{"formula": "sapphire (Al2O3)", "case": "yttrium-on-aluminum substitution (Y_Al), charge 0, atom: O with 4 Al at 1.87 to 2.05 Å, 3.1 Å from the defect", "xc": "r2SCAN meta-GGA", "Bader charge of O (ground state) [e]": -1.68, "change in the Bader charge of O (from the perfect crystal) [e]": -0.01}
{"formula": "intact O2 molecule in the interstitial space of amorphous In–Ga–Zn oxide (In/Ga/Zn = 1/1/2)", "case": "at a site beside a void where it rests at charge 0 as a triplet O2 molecule, with O bonded to no metal, and O bonded to Zn at 2.36 Å, Zn at 2.44 Å, Fermi level at the conduction band minimum, against O2 gas", "xc": "HSE06 (relaxed in HSE06)", "remark": "a learned potential made the glass; not checked against measurements, and a related check on crystals missed; without dispersion; one site in one model", "formation energy (charge 0) [eV]": 1.80, "formation energy (charge -1) [eV]": 1.12, "formation energy (charge -2) [eV]": 0.35}
{"formula": "free-standing ZrO2 slab (parent phase: polar orthorhombic Pca21, orientation: (001), cation layers: 6)", "case": "polar c axis, -3% in-plane biaxial strain, 1 OH⁻ on the P+ face and 1 H⁺ on the P− face per 25 Å²", "xc": "one-shot HSE06 on r2SCAN+rVV10 orbitals and geometries", "remark": "not checked against measurements; sensitive to the arrangement of H; the k-mesh can miss a band edge", "ionisation energy (polarization's positive face) [eV]": 6.74, "ionisation energy (polarization's negative face) [eV]": 7.48, "electron affinity (polarization's positive face) [eV]": 2.45, "electron affinity (polarization's negative face) [eV]": 3.19, "theoretical band gap (counting any surface states) [eV]": 4.30}
{"formula": "pair of neutral B and Ta atoms in vacuum", "case": "lowest-energy electronic solution found, vs. two non-interacting atoms", "xc": "scalar-relativistic PBE0", "remark": "not checked against measurements; lacks spin-orbit coupling, which matters here", "interaction energy (0.7 Å apart) [eV]": 185.8, "interaction energy (0.8 Å apart) [eV]": 109.4, "interaction energy (0.9 Å apart) [eV]": 64.71, "interaction energy (1 Å apart) [eV]": 38.66, "interaction energy (1.1 Å apart) [eV]": 22.93, "interaction energy (1.2 Å apart) [eV]": 13.21}
{"formula": "α-quartz SiO2(0001) with 9.7 geminal silanols per nm²", "case": "band of the O-H stretch of hydrogen-bonded OH bonded to Si (the lower in wavenumber of 2 such; 7 modes per cell), cell area 1.4 nm²", "xc": "r2SCAN+rVV10", "remark": "such values missed their lab check in r2SCAN+rVV10", "harmonic wavenumber (intensity-weighted mean) [cm-1]": 3401, "harmonic wavenumber with D in place of H [cm-1]": 2484}
{"formula": "Sc adatom on ScSi(001) (CrB prototype, Sc/Si termination)", "case": "non-reconstructed surface", "xc": "RPBE", "remark": "the same calculation in r2SCAN missed its lab check on pure metals' adatoms; uses lower magnetic states in which it wasn't relaxed", "migration barrier (along [100]) [eV]": 1.24, "activation energy of diffusion, formation plus migration (along [100], stoichiometric crystal at 300 °C) [eV]": 2.64, "migration barrier (across [100]) [eV]": 1.71, "activation energy of diffusion, formation plus migration (across [100], stoichiometric crystal at 300 °C) [eV]": 3.10}
{"formula": "bare a-InGaZnO4", "case": "C atom (in C2H5O; bonded to 3 H and C) of reacted Si(OEt)4 (split into C6H15O3Si (on O and Zn) and C2H5O (on Zn)), coverage 0.86 × 10¹⁴ cm⁻²", "xc": "r2SCAN on r2SCAN+rVV10 geometries", "remark": "one small patch, and a learned potential made the glass; other products may be lower", "Bader charge of C (ground state) [e]": -0.04, "Bader charge of C (with the core hole, counting its charge) [e]": -1.12, "adsorbate's gain of Bader electrons with the core hole (which overstates the charge transfer)": 0.13}
{"formula": "rutile TiO2 with 2 Y for Ti and 1 O vacancy in 16 formula units", "case": "lowest arrangement found, stress-free, space group P1, the ideal rutile cell's axes a ≤ b", "xc": "DFT (PBEsol)", "remark": "not checked against measurements; the rutile cell is partly reconstructed; the rutile cell can't hold a distortion that may lower it; undoped rutile TiO2 comes out much too soft; includes local shifts around the defects", "mean polar displacement of Ti along a [Å]": 0.056, "mean polar displacement of Ti along b [Å]": 0.049, "mean polar displacement of Ti along c [Å]": 0.032}
{"formula": "ordered Ga0.125Al0.875N", "sg": "#8", "case": "magnesium-on-aluminum substitution (Mg_Al), ordered compound, not a random alloy, Wyckoff site 2a, 4 × N at d_avg = 1.90 Å", "xc": "DD-RSH-CAM", "remark": "this method missed its lab check on levels", "zero phonon line (electron capture at charge 0) [eV]": 4.76, "relaxation energy (electron capture at charge 0) [eV]": 0.87, "mean phonon energy (electron capture at charge 0) [meV]": 74, "lower bound on the Huang Rhys factor (electron capture at charge 0)": 11.8, "classical barrier to nonradiative capture (electron capture at charge 0) [eV]": 4.32, "emission peak if radiative (electron capture at charge 0) [eV]": 3.88}
{"formula": "Ta", "sg": "#229", "case": "lithium on a lattice site (Li_Ta)", "xc": "RPBE + defect scattering theory", "residual resistivity in the dilute limit [μΩ cm per at.%]": 4.66}
{"formula": "4-atom Nb cluster on the W(110) surface", "case": "most stable structure located, not reacted with the substrate", "xc": "DFT (PBEsol)", "remark": "the same calculation in r2SCAN+rVV10 missed its lab check", "binding energy per atom against isolated adatoms (positive if bound) [eV]": 0.51, "energy to detach one atom as an isolated adatom [eV]": 0.85, "energy per atom relative to the bulk metal [eV]": 0.11, "energy to split into adsorbed clusters of 2 and 2 atoms [eV]": 1.05}
{"formula": "Si substituting for Sc at the Σ3 (112)[1-10] symmetric tilt grain boundary in L12 Al3Sc", "case": "0.61 solute atoms per nm²", "xc": "DFT (PBEsol)", "remark": "not checked against measurements", "segregation energy from the same sort of site in bulk Al3Sc (negative if bound) (most stable site) [eV]": -2.01}
{"formula": "YAG (Y3Al5O12)", "sg": "Ia-3d", "case": "interstitial C", "xc": "r2SCAN meta-GGA", "remark": "the spin is unsure; a lower state may be missing", "unpaired electrons (charge +4)": 0.0, "unpaired electrons (charge +2)": 0.0, "unpaired electrons (charge +1)": 1, "unpaired electrons (charge -1)": 1, "unpaired electrons (charge -2)": 0.0, "local moment on the C atom (charge +1, in its PAW sphere) [μB]": 0.39}
{"formula": "dissociative electron capture by gaseous Ta(OH)4 to form the Ta(OH)3⁻ anion and neutral OH", "xc": "ωB97M-V//ωB97X-D3(BJ)", "remark": "not checked against measurements", "thermochemical threshold energy at 0 K [eV]": 4.48}
{"formula": "gaseous Ir(O2CH)", "case": "name: (formato)iridium", "xc": "CCSD(T)//ωB97X-D3(BJ)", "remark": "not checked against measurements; a ground state's spin is unsure", "vertical ionization energy [eV]": 8.66, "adiabatic ionization energy [eV]": 8.06, "vertical electron affinity [eV]": 1.52}
{"formula": "amorphous HfO2 surface with an OH density of 6.7 nm⁻²", "case": "reaction O-H* + Hf(MeCp)2Me(OMe) → O-Hf(MeCp)2Me* + MeOH (Hf(MeCp)2Me(OMe) = methoxo(methyl)bis(methylcyclopentadienyl)hafnium), 1.19 nm² supercell", "xc": "r2SCAN+rVV10", "remark": "one patch of a glass that a learned potential made", "length of the new Hf-O bond in the product [Å]": 2.02}
{"formula": "W at the (11-23)[1-100] symmetric tilt grain boundary of hcp Ru", "case": "most favorable segregation site, 1 solute per 0.83 nm²", "xc": "r2SCAN meta-GGA", "shortest W-Ru distance from the solute [Å]": 2.65, "Bader charge of the W solute [e]": 0.87, "Voronoi volume of the W solute [Å³]": 15.5}
{"formula": "Pt5Bi8I3", "sg": "#12", "case": "r2SCAN-relaxed structure, b < c < a", "xc": "PBEsol + Boltzmann transport with a constant mean free path", "remark": "the same calculation in r2SCAN missed its lab check; without dispersion, so weakly bound layers or chains may lie too far apart; so anisotropic that a polycrystal's value can lie far from the mean", "ordinary weak-field Hall coefficient at 295 K (negative if electron-like) (averaged over directions) [×10⁻¹⁰ m³/C]": 18.9}
{"formula": "Si(100)-(2×1):Cl with one Cl on each dimer atom", "case": "etch step (*Ge)(*Si)(*SiCl)SiCl → the surface without it + SiCl2(g) (SiCl2 leaving, with its neighbour's Cl; Ge in place of one of the site's Si neighbours), 1.18 nm² surface cell", "xc": "HSE06-D3(BJ)//r2SCAN+rVV10", "remark": "r2SCAN+rVV10 missed its lab check on desorption; for the first to leave a perfect terrace", "reaction energy (to the separated products) [eV]": 5.62, "desorption energy of the gaseous product [eV]": 0.80}
{"formula": "gas-phase electron-impact dissociative ionization e + TiCl2Br2 → TiCl2Br⁺ + Br + 2e", "xc": "CCSD(T)//ωB97X-D3(BJ)", "remark": "not checked against measurements; some of this molecule's thresholds have a large triples correction", "thermochemical threshold energy at 0 K [eV]": 12.04}
{"formula": "adsorbate-free Co(0001) surface", "case": "ordered monolayer of the phosphonic acid C11H25O4P (R-PO(OH)2 → RPO3H* + ½ H2, R = 11-hydroxyundecyl)", "xc": "optB88-vdW on rev-vdW-DF2 geometries", "remark": "this kind of calculation missed its lab check", "packing density with the lowest energy per molecule (out of 3.17, 3.81 and 4.76) [molecules/nm²]": 4.76}
{"formula": "hydroxylated wurtzite ZnO(10-10), with 3.0 terminal OH, 3.0 bridging OH and 3.0 H2O per nm²", "case": "band of the wag of OH2 bonded to Zn (mixed with the rock of OH2 bonded to Zn; 4 modes per cell), 1.3 nm² cell", "xc": "DFT (PBEsol)", "remark": "such values missed their lab check in r2SCAN+rVV10", "harmonic wavenumber (intensity-weighted mean) [cm-1]": 1090}
{"formula": "AlN", "sg": "#186", "case": "ordered alloy formed by replacing 1 out of every 8 Al atoms with Cd, wurtzite, charge-neutral Al7CdN8 supercell, space group P3m1, uniaxial tension along [0001], other stress components relaxed", "xc": "DFT (PBEsol)", "true tensile stress (at 1% tensile strain) [GPa]": 2.44, "true tensile stress (at 2.5% tensile strain) [GPa]": 6.14, "true tensile stress (at 5% tensile strain) [GPa]": 13.1, "true tensile stress (at 7.5% tensile strain) [GPa]": 20.5, "true tensile stress (at 10% tensile strain) [GPa]": 27.2, "true tensile stress (at 12.5% tensile strain) [GPa]": 32.3}
{"formula": "elementary step CH2CH* + * → CH2* + CH* on Si-terminated TiSi2(111) in the C54 phase", "xc": "harmonic transition-state theory on RPBE//rev-vdW-DF2", "log10 of the forward rate constant in s⁻¹ (200 °C)": 1.9, "log10 of the forward rate constant in s⁻¹ (300 °C)": 3.9, "log10 of the forward rate constant in s⁻¹ (400 °C)": 5.3, "log10 of the backward rate constant in s⁻¹ (300 °C, per site at unit coverages)": 6.4}